Computed values

Zr6SnBi2 [P-62m]
functional: mBEEF
formation energy: -0.5 eV/atom